DFT results

r2SCAN predicts that YbRhAl (No. 62) has a reflectivity for light of wavelength 450 nm of 53 %, a reflectivity for light of wavelength 550 nm of 55 %, a reflectivity for light of wavelength 633 nm of 56 % and a reflectivity for light of wavelength 650 nm of 57 %.
r2SCAN gives Mg2AgGe (P4/mmm) a reflectivity for light of wavelength 450 nm of 74 %, a reflectivity for light of wavelength 550 nm of 82 %, a reflectivity for light of wavelength 633 nm of 86 % and a reflectivity for light of wavelength 650 nm of 86 %.
r2SCAN gives CuAg$_{4}$Ga$_{2}$ (No. 65) a reflectivity for light of wavelength 450 nm of 69 %, a reflectivity for light of wavelength 550 nm of 72 %, a reflectivity for light of wavelength 633 nm of 72 % and a reflectivity for light of wavelength 650 nm of 72 %.
r2SCAN gives In$_{3}$Ga$_{2}$Sn$_{2}$ (No. 12) a reflectivity for light of wavelength 450 nm of 84 %, a reflectivity for light of wavelength 550 nm of 84 %, a reflectivity for light of wavelength 633 nm of 83 % and a reflectivity for light of wavelength 650 nm of 83 %.
r2SCAN predicts that LaAg$_{3}$ (No. 63) has a reflectivity for light of wavelength 450 nm of 51 %, a reflectivity for light of wavelength 550 nm of 55 %, a reflectivity for light of wavelength 633 nm of 63 % and a reflectivity for light of wavelength 650 nm of 64 %.
r2SCAN gives Ta$_{2}$P$_{5}$ (No. 62) a reflectivity for light of wavelength 450 nm of 45 %, a reflectivity for light of wavelength 550 nm of 44 %, a reflectivity for light of wavelength 633 nm of 45 % and a reflectivity for light of wavelength 650 nm of 44 %.
r2SCAN predicts that YPd$_{8}$Au$_{2}$ (No. 12) has a reflectivity for light of wavelength 450 nm of 56 %, a reflectivity for light of wavelength 550 nm of 59 %, a reflectivity for light of wavelength 633 nm of 61 % and a reflectivity for light of wavelength 650 nm of 62 %.
r2SCAN gives Li$_{2}$AuSn (No. 216) a reflectivity for light of wavelength 450 nm of 29 %, a reflectivity for light of wavelength 550 nm of 24 %, a reflectivity for light of wavelength 633 nm of 78 % and a reflectivity for light of wavelength 650 nm of 81 %.
r2SCAN gives Pd2InSn2 (Pmmn) a reflectivity for light of wavelength 450 nm of 63 %, a reflectivity for light of wavelength 550 nm of 65 %, a reflectivity for light of wavelength 633 nm of 67 % and a reflectivity for light of wavelength 650 nm of 66 %.
r2SCAN predicts that Mo$_{2}$FePt (No. 123) has a reflectivity for light of wavelength 450 nm of 64 %, a reflectivity for light of wavelength 550 nm of 62 %, a reflectivity for light of wavelength 633 nm of 65 % and a reflectivity for light of wavelength 650 nm of 65 %.
r2SCAN predicts that Mg$_{3}$HfZr$_{12}$ (No. 123) has a reflectivity for light of wavelength 450 nm of 54 %, a reflectivity for light of wavelength 550 nm of 56 %, a reflectivity for light of wavelength 633 nm of 61 % and a reflectivity for light of wavelength 650 nm of 61 %.
r2SCAN predicts that Zr$_{3}$Ir$_{5}$ (No. 65) has a reflectivity for light of wavelength 450 nm of 52 %, a reflectivity for light of wavelength 550 nm of 54 %, a reflectivity for light of wavelength 633 nm of 55 % and a reflectivity for light of wavelength 650 nm of 55 %.
r2SCAN predicts that Ti$_{2}$InS (No. 160) has a reflectivity for light of wavelength 450 nm of 51 %, a reflectivity for light of wavelength 550 nm of 54 %, a reflectivity for light of wavelength 633 nm of 53 % and a reflectivity for light of wavelength 650 nm of 53 %.
r2SCAN gives HfZrW4 (F-43m) a reflectivity for light of wavelength 450 nm of 62 %, a reflectivity for light of wavelength 550 nm of 59 %, a reflectivity for light of wavelength 633 nm of 58 % and a reflectivity for light of wavelength 650 nm of 58 %.
r2SCAN predicts that La4Zn3Si5 (P-6m2) has a reflectivity for light of wavelength 450 nm of 45 %, a reflectivity for light of wavelength 550 nm of 48 %, a reflectivity for light of wavelength 633 nm of 51 % and a reflectivity for light of wavelength 650 nm of 51 %.
r2SCAN gives BaNiP (No. 14) a reflectivity for light of wavelength 450 nm of 35 %, a reflectivity for light of wavelength 550 nm of 40 %, a reflectivity for light of wavelength 633 nm of 46 % and a reflectivity for light of wavelength 650 nm of 47 %.